Calculated properties

According to GGA-PBEsol, Cd1 Hg1 Se1 Te1 (space group #115) (using the HgZnSeTe cell parameters) has a calculated energy gap of 0.00 eV.

According to vdW-DF2, cubic niobium carbide ([110]–[001] shear strain: +1.12%) has a calculated energy gap of 0.00 eV. Measurements on unstrained NbC (NaCl type, Fm-3m) find a band gap of 0 eV (a metal, no gap).

According to PBE0, MoW3Te8 (space group Imm2) (-2% biaxial strain in the (010) plane) has a calculated energy gap of 1.80 eV.

According to sX-LDA, MgCdS2 (space group Pmn21) has a calculated energy gap of 2.59 eV.

According to r²SCAN0+SOC, GaAlAs2 (space group P3m1) has a calculated energy gap of 2.44 eV.

At the GFN1-xTB (tight binding) level, PbGe11Si2 (space group R3m) shows a calculated energy gap of 0.00 eV.

At the GGA-PBEsol level, the Pd-Cu-Ni-In compound Pd4CuNiIn6 (space group #139) shows a calculated energy gap of 0.00 eV.

At the GGA-PBEsol level, Au2InSb (gold indium antimonide) (space group #123) shows a calculated energy gap of 0.00 eV.

According to PBEsol+DMFT, CoAu7Si2 (cobalt gold silicide) (space group #139) has a calculated energy gap of 0.00 eV.

According to HSE, As2 Ba1 Mn1 O2 Sr1 Zn2 (space group #107) has a calculated energy gap of 0.00 eV.

According to DD-RSH-CAM, CsOsF6 (space group R-3m) (+1% uniaxial strain along [1-100], other dimensions held) has a calculated energy gap of 8.20 eV.

According to GGA-PBEsol, the V-W-Re compound V2WRe2 (space group #166) has a calculated energy gap of 0.00 eV.